## NaO4I [I41/a]
r²SCAN results
lowest optical phonon at the zone centre (negative if imaginary): 97.13 cm⁻¹

## ordered Hg0.5Zn0.5S [#156]
LDA results
lowest optical phonon at the zone centre (negative if imaginary): 37.51 cm⁻¹

## Cs2RbI3 [I4/mmm]
PBE results
lowest optical phonon at the zone centre (negative if imaginary): 18.22 cm⁻¹
mean electronic relative permittivity: 2.701

## B1 NbC, +2.4% (001) biaxial strain
MEAM (force field) results
lowest optical phonon at the zone centre (negative if imaginary): 496.1 cm⁻¹

## Nb1 Te4 W1, two-dimensional structure, in-plane ε_xx = ε_yy = +1%
r²SCAN results
lowest optical phonon at the zone centre (negative if imaginary): 71.44 cm⁻¹

## B1 Cu1 Ga1 Te4 [#82]
PET-OMAD-S (machine-learned potential) results
lowest optical phonon at the zone centre (negative if imaginary): 61.32 cm⁻¹

## 3R-MoS2 [#160]
LDA results
lowest optical phonon at the zone centre (negative if imaginary): 294.7 cm⁻¹

## Cr1 Fe1 Ge2 Ir4 [#166]
PET-OMat-S (machine-learned potential) results
lowest optical phonon at the zone centre (negative if imaginary): 42.18 cm⁻¹

## t-Te, under an applied pressure of 4 GPa
PBE+D3 results
lowest optical phonon at the zone centre (negative if imaginary): 77.53 cm⁻¹

## Pb5C3Ge2 [P3m1]
PET-MAD-S 1.6 (machine-learned potential) results
lowest optical phonon at the zone centre (negative if imaginary): 16.49 cm⁻¹

## ordered Hf0.5Zr0.5Se2 [#115], under an applied pressure of 2 GPa
PBEsol results
lowest optical phonon at the zone centre (negative if imaginary): -41.79 cm⁻¹

## Pb2TeS [R-3m]
PBEsol results
lowest optical phonon at the zone centre (negative if imaginary): 55.69 cm⁻¹

## O2 Si1 [#33], uniaxial strain ε = -0.8% along [001]
BKS (force field) results
remark: doubtful: it relaxed to a cell whose proportions differ from the given one's by over 8%
lowest optical phonon at the zone centre (negative if imaginary): -54.44 cm⁻¹

## ordered CdS0.5Te0.5 [#156]
PBEsol results
lowest optical phonon at the zone centre (negative if imaginary): 29.88 cm⁻¹

## Ge1 O2 Pb1 [#99]
rev-vdW-DF2 results
lowest optical phonon at the zone centre (negative if imaginary): 47.38 cm⁻¹

## Mg6 S3 Se1 Te2 [#157]
PBE results
lowest optical phonon at the zone centre (negative if imaginary): 65.67 cm⁻¹
mean electronic relative permittivity: 4.759
long-wavelength refractive index (mean over directions): 2.182